DFT results

Calculations on CaRh2GaGe (I4mm) with r²SCAN yield a principal EFG component Vzz at the Ga site of 2.40 ×10²¹ V/m², an EFG asymmetry parameter η at the Ga site of 0.00, a magnitude of e²qQ/h at the Ga site of 9.94 MHz, a highest Ga NQR frequency of 4.97 MHz, a principal EFG component Vzz at the Ge site of 3.66 ×10²¹ V/m² and an EFG asymmetry parameter η at the Ge site of 0.00.
Calculations on BaSi2O4(OH)2·2H2O (P2_1/c) with r²SCAN yield a principal EFG component Vzz at the Ba site of 5.75 ×10²¹ V/m², an EFG asymmetry parameter η at the Ba site of 0.37, a magnitude of e²qQ/h at the Ba site of 32.8 MHz and a highest Ba NQR frequency of 16.8 MHz.
With r²SCAN, we obtain for La2TiPd3Sb4 (P-4m2) a principal EFG component Vzz at the La site of 2.74 ×10²¹ V/m², an EFG asymmetry parameter η at the La site of 0.21, a magnitude of e²qQ/h at the La site of 13.6 MHz, a highest La NQR frequency of 2.91 MHz, a principal EFG component Vzz at the Ti site of -3.63 ×10²¹ V/m² and an EFG asymmetry parameter η at the Ti site of 0.00.
With r²SCAN, we obtain for KPdCl2F (P4/mmm) a principal EFG component Vzz at the K site of -0.112 ×10²¹ V/m², an EFG asymmetry parameter η at the K site of 0.00, a magnitude of e²qQ/h at the K site of 0.164 MHz, a highest K NQR frequency of 0.082 MHz, a principal EFG component Vzz at the Cl site of 20.2 ×10²¹ V/m² and an EFG asymmetry parameter η at the Cl site of 0.04.
With r²SCAN, we obtain for Ca2HfO4 (Pbam) a principal EFG component Vzz at the Ca site of -2.88 ×10²¹ V/m², an EFG asymmetry parameter η at the Ca site of 0.71, a magnitude of e²qQ/h at the Ca site of 2.84 MHz, a highest Ca NQR frequency of 0.575 MHz, a principal EFG component Vzz at the Hf site of 26.4 ×10²¹ V/m² and an EFG asymmetry parameter η at the Hf site of 0.77.
Calculations on Sc12Fe6Bi (Im-3) with r²SCAN yield a principal EFG component Vzz at the Bi site of 0.00 ×10²¹ V/m².
With r²SCAN, we obtain for LaNiC (P-1) a principal EFG component Vzz at the La site of -20.8 ×10²¹ V/m², an EFG asymmetry parameter η at the La site of 0.82, a magnitude of e²qQ/h at the La site of 104 MHz, a highest La NQR frequency of 20.6 MHz, a principal EFG component Vzz at the Ni site of 10.9 ×10²¹ V/m² and an EFG asymmetry parameter η at the Ni site of 0.88.
Calculations on LaSc2Cu2Ga2 (R-3m) with r²SCAN yield a principal EFG component Vzz at the La site of -4.00 ×10²¹ V/m², an EFG asymmetry parameter η at the La site of 0.00, a magnitude of e²qQ/h at the La site of 19.9 MHz, a highest La NQR frequency of 4.27 MHz, a principal EFG component Vzz at the Sc site of 2.08 ×10²¹ V/m² and an EFG asymmetry parameter η at the Sc site of 0.00.
With r2SCAN+rVV10, we obtain for C8H12Cl6N6O2Sn (P-1) a principal EFG component Vzz at the Sn site of 2.84 ×10²¹ V/m², an EFG asymmetry parameter η at the Sn site of 0.69, a principal EFG component Vzz at the O site of -13.5 ×10²¹ V/m², an EFG asymmetry parameter η at the O site of 0.54, a magnitude of e²qQ/h at the O site of 8.35 MHz and a highest O NQR frequency of 2.38 MHz.
Calculations on Ni2GaGe (P2_1) with r²SCAN yield a principal EFG component Vzz at the Ga site of -5.04 ×10²¹ V/m², an EFG asymmetry parameter η at the Ga site of 0.12, a magnitude of e²qQ/h at the Ga site of 20.8 MHz, a highest Ga NQR frequency of 10.4 MHz, a principal EFG component Vzz at the Ge site of -7.22 ×10²¹ V/m² and an EFG asymmetry parameter η at the Ge site of 0.18.
With r²SCAN, we obtain for Sc3Zr3RuTe2 (P-62m) a principal EFG component Vzz at the Sc site of -3.43 ×10²¹ V/m², an EFG asymmetry parameter η at the Sc site of 0.60, a magnitude of e²qQ/h at the Sc site of 18.3 MHz, a highest Sc NQR frequency of 3.77 MHz, a principal EFG component Vzz at the Zr site of -5.81 ×10²¹ V/m² and an EFG asymmetry parameter η at the Zr site of 0.38.
With r²SCAN, we obtain for Cu3MnSe2S2 (Cmm2) a principal EFG component Vzz at the S site of 2.74 ×10²¹ V/m², an EFG asymmetry parameter η at the S site of 0.02, a magnitude of e²qQ/h at the S site of 4.60 MHz and a highest S NQR frequency of 2.30 MHz.
With r2SCAN+U, we obtain for LiCoFeO4 (Imma) a principal EFG component Vzz at the Li site of 0.023 ×10²¹ V/m², an EFG asymmetry parameter η at the Li site of 0.28, a magnitude of e²qQ/h at the Li site of 0.022 MHz, a highest Li NQR frequency of 0.011 MHz, a principal EFG component Vzz at the Co site of 1.02 ×10²¹ V/m² and an EFG asymmetry parameter η at the Co site of 0.82.
With r²SCAN, we obtain for Sc4CuGaAl2 (R-3m) a principal EFG component Vzz at the Cu site of 0.28 ×10²¹ V/m², an EFG asymmetry parameter η at the Cu site of 0.00, a magnitude of e²qQ/h at the Cu site of 1.47 MHz, a highest Cu NQR frequency of 0.736 MHz, a principal EFG component Vzz at the Ga site of -0.50 ×10²¹ V/m² and an EFG asymmetry parameter η at the Ga site of 0.00.
With r2SCAN+rVV10, we obtain for CsTlMgBr6 (P312) a principal EFG component Vzz at the Cs site of -6.03 ×10²¹ V/m², an EFG asymmetry parameter η at the Cs site of 0.00, a magnitude of e²qQ/h at the Cs site of 0.500 MHz, a highest Cs NQR frequency of 0.107 MHz, a principal EFG component Vzz at the Tl site of 0.26 ×10²¹ V/m² and an EFG asymmetry parameter η at the Tl site of 0.00.
Calculations on Ti10NiSnSb4 (I422) with r²SCAN yield a principal EFG component Vzz at the Ni site of 3.16 ×10²¹ V/m², an EFG asymmetry parameter η at the Ni site of 0.00, a magnitude of e²qQ/h at the Ni site of 12.4 MHz, a highest Ni NQR frequency of 6.20 MHz, a principal EFG component Vzz at the Sn site of 3.10 ×10²¹ V/m² and an EFG asymmetry parameter η at the Sn site of 0.00.
With r²SCAN, we obtain for thallium(I) borohydride (TlBH4) (F-43m) a principal EFG component Vzz at the Tl site of 0.00 ×10²¹ V/m², a principal EFG component Vzz at the B site of 0.00 ×10²¹ V/m², a principal EFG component Vzz at the H site of 1.76 ×10²¹ V/m², an EFG asymmetry parameter η at the H site of 0.00, a magnitude of e²qQ/h at the H site of 0.122 MHz and a highest H NQR frequency of 0.091 MHz.
Calculations on La2SnSi (P2_1/m) with r²SCAN yield a principal EFG component Vzz at the Sn site of -16.2 ×10²¹ V/m², an EFG asymmetry parameter η at the Sn site of 0.65, a principal EFG component Vzz at the Si site of -3.32 ×10²¹ V/m² and an EFG asymmetry parameter η at the Si site of 0.14.
Calculations on Y2RhPd3Ge4 (P-4m2) with r²SCAN yield a principal EFG component Vzz at the Y site of 2.73 ×10²¹ V/m², an EFG asymmetry parameter η at the Y site of 0.14, a principal EFG component Vzz at the Rh site of -2.65 ×10²¹ V/m² and an EFG asymmetry parameter η at the Rh site of 0.00.
Calculations on MoP4O12 (C2/c) with r2SCAN+U yield a principal EFG component Vzz at the Mo site of -13.4 ×10²¹ V/m², an EFG asymmetry parameter η at the Mo site of 0.86, a magnitude of e²qQ/h at the Mo site of 7.12 MHz and a highest Mo NQR frequency of 1.93 MHz.
With r²SCAN, we obtain for KNaC2 (Pnma) a principal EFG component Vzz at the K site of -1.14 ×10²¹ V/m², an EFG asymmetry parameter η at the K site of 0.07, a magnitude of e²qQ/h at the K site of 1.67 MHz, a highest K NQR frequency of 0.834 MHz, a principal EFG component Vzz at the Na site of -0.42 ×10²¹ V/m² and an EFG asymmetry parameter η at the Na site of 0.23.
Calculations on YNi2CuGa4 (R-3m) with r²SCAN yield a principal EFG component Vzz at the Y site of 1.60 ×10²¹ V/m², an EFG asymmetry parameter η at the Y site of 0.00, a principal EFG component Vzz at the Ni site of 0.44 ×10²¹ V/m², an EFG asymmetry parameter η at the Ni site of 0.00, a magnitude of e²qQ/h at the Ni site of 1.72 MHz and a highest Ni NQR frequency of 0.862 MHz.
Calculations on Ca3PI3 (P21/m) with r2SCAN+rVV10 yield a principal EFG component Vzz at the P site of 0.53 ×10²¹ V/m² and an EFG asymmetry parameter η at the P site of 0.23.
With r2SCAN+rVV10, we obtain for In2(C2O4)3·6H2O (P2_1/c) a principal EFG component Vzz at the In site of 2.23 ×10²¹ V/m², an EFG asymmetry parameter η at the In site of 0.38, a magnitude of e²qQ/h at the In site of 41.7 MHz and a highest In NQR frequency of 6.87 MHz.